(010)-oriented 180° domain boundary in polar orthorhombic ZrO2, space group Pca2_1, with the tetragonal pattern kept and the polar layers shifted by half a cell, at +1% biaxial strain across the polar axis / HSE06 on r2SCAN+rVV10 geometries (remark: not checked against measurements) / theoretical band gap (of a single domain, on the supercell's k-mesh) 5.52 eV / theoretical band gap (with the walls, on the supercell's k-mesh) 5.52 eV / valence band edge relative to a single domain's 0.03 eV / conduction band edge relative to a single domain's 0.03 eV
Ca-substituted Pbca HfO2 (antipolar orthorhombic), Ca/(all cations) = 3.12%, compensating O vacancy site fraction = 1.56%, clamped to the polar phase's (111) plane at -1% biaxial strain, in its own lowest orientation, one quasi-random Hf31CaO63 cell / DFT-r2SCAN (remark: not checked against measurements) / theoretical band gap (counting any defect levels) 4.40 eV
Al/Ta co-substituted ZrO2 (monoclinic, P21/c) with cation fractions of 12.5% and 12.5%, respectively, stress-free, one quasi-random Zr24Al4Ta4O64 cell / DFT-HSE06 (remark: not checked against measurements) / theoretical band gap (counting any defect levels) 5.05 eV
t-ZrO2 (space group P42/nmc) co-doped with 6.25% La and 6.25% Ga on cation sites plus 3.12% compensating V_O per O site, stress-free, one quasi-random Zr28La2Ga2O62 cell / DFT-HSE06 (remark: not checked against measurements; the tetragonal cell is distorted, and is tetragonal only on average) / theoretical band gap (counting any defect levels) 5.56 eV
SrTiO3 in the perovskite structure with 1 La and 1 Al substituting for Sr and Ti, respectively, per 4 f.u., lowest arrangement found, stress-free, space group P2 / HSE06 on r2SCAN+rVV10 geometries (remark: not checked against measurements) / theoretical band gap 3.51 eV
halite-type Ga0.75Sc0.25N with indium replacing 16.7% of the host cations, stress-free, one quasi-random Ga28Sc12In8N48 cell / HSE06 on r2SCAN+rVV10 geometries (remark: this method missed its lab check) / theoretical band gap (counting any defect levels) 2.42 eV
1L-SnSe in the SnS-type phase, at +4% strain along the armchair axis with the other axis held, relaxed from a polar start / HSE06 on r2SCAN+rVV10 geometries (remark: not checked against measurements) / theoretical band gap 1.77 eV
O-deficient monoclinic ZrO2 (P21/c) with 3.12% of O sites vacant and uncompensated, stress-free, Zr32O62 cell / HSE06 on r2SCAN+rVV10 geometries (remark: not checked against measurements) / theoretical band gap (counting any defect levels) 1.52 eV
SrZrO3 in its perovskite form, (001) film at +3% biaxial strain, space group Pnma / DFT-PBEsol (remark: not checked against measurements) / theoretical band gap 3.55 eV
wurtzite Al0.67Sc0.33N with 2.08% La on the cation sublattice, stress-free, one quasi-random Al31Sc16LaN48 cell / HSE06 on r2SCAN+rVV10 geometries (remark: this method missed its lab check) / theoretical band gap (counting any defect levels) 4.43 eV
antipolar Pbca phase of ZrO2 with 6.25% Ge substitution on the cation sublattice, clamped to the polar phase's (001) plane at 0% biaxial strain, in its own lowest orientation, one quasi-random Zr30Ge2O64 cell / HSE06 on r2SCAN+rVV10 geometries (remark: not checked against measurements) / theoretical band gap (counting any defect levels) 4.93 eV
bilayer of GaSe-type Ga2SSe (Se-Ga-Ga-S from the bottom) on H-MoTe2 in AbA CbbC stacking, sites lettered from the bottom, anions in capitals, strained to a common lattice / HSE06 on r2SCAN+rVV10 geometries (remark: not checked against measurements) / theoretical band gap 1.33 eV
wurtzite AlN co-doped with Zn (16.7% of cation sites) and Hf (16.7% of cation sites), (0001) film at -3% biaxial strain, one quasi-random Al32Zn8Hf8N48 cell / DFT (LDA) (remark: the same calculation in HSE06 missed its lab check) / theoretical band gap (counting any defect levels) 1.73 eV
polar orthorhombic Hf0.5Zr0.5O2 (space group 29) with cation-site Ca at 6.25% and compensating O vacancies on 3.12% of the O sublattice, stress-free, one quasi-random Hf15Zr15Ca2O62 cell / DFT (LDA) (remark: not checked against measurements) / theoretical band gap (counting any defect levels) 3.52 eV
polar orthorhombic (space group No. 29, Pca2_1) ZrO2 containing Mo on 12.5% of cation sites and compensating cation-site vacancies on 6.25% of cation sites, stress-free, one quasi-random Zr26Mo4O64 cell / DFT (LDA) (remark: not checked against measurements) / theoretical band gap (counting any defect levels) 2.27 eV
Bi-substituted Pbca HfO2 (antipolar orthorhombic), Bi/(all cations) = 12.5%, compensating O vacancy site fraction = 3.12%, stress-free, one quasi-random Hf28Bi4O62 cell / HSE06 on r2SCAN+rVV10 geometries (remark: not checked against measurements) / theoretical band gap (counting any defect levels) 3.71 eV